{"compound": "hexagonal B2 Lu1 Rh3", "space_group": "P6/mmm", "method": "DFT (PBEsol)", "remark": "not checked against measurements", "aa component of the squared intraband plasma frequency, (ħω_p,aa)² [eV²]": 7.45, "ħ²ω_p² (Drude, E ∥ c) [eV²]": 58.1}